At the GGA-PBEsol level, Cu$_6$AlSn (Pmm2, No. 25) (+1.5% uniaxial strain parallel to [001]) shows a near-Fermi-level density of states (DOS, window half-width ≈ 0.2 eV) of 0.273 states/eV per atom, a strain energy of 1.050 meV/atom and an axial stress under uniaxial loading (tensile positive) of 1.984 GPa.
According to GGA-PBE, Pb$_4$Te$_3$Se (R3m, No. 160) has a V/N of 35 Å³ per atom.
According to PET-OMat-S (machine-learned potential), zinc-blende SiGe (F$\bar{4}$3m, No. 216) has a Hill shear modulus of 53.24 GPa, an isotropic Young's modulus in the Voigt–Reuss–Hill (VRH) scheme of 128.3 GPa, a second-order elastic constant C$_{11}$ of 125.0 GPa, a second-order elastic constant C$_{12}$ of 46.10 GPa and a second-order elastic constant C$_{44}$ of 65.08 GPa.
According to SevenNet-0 (machine-learned potential), In2AlAs2Sb (P3m1) (at 2 GPa) has a V/N of 28 Å³ per atom.